First-principles data

r2SCAN+rVV10 gives GeSb₃AsTe₄ (P3m1, trigonal) (substrate: InAs(111)) an in-plane strain for the best simple epitaxial match to (111)-oriented InAs of 2 %, a strain ε of the best symmetry-retaining coincidence lattice with InAs(111) of 2 %, an ε_misfit for the best simple lattice match to InAs(111) without symmetry breaking of 2 % and a smallest commensurate supercell area on InAs(111) with strain ≤ 2% of 192 Å².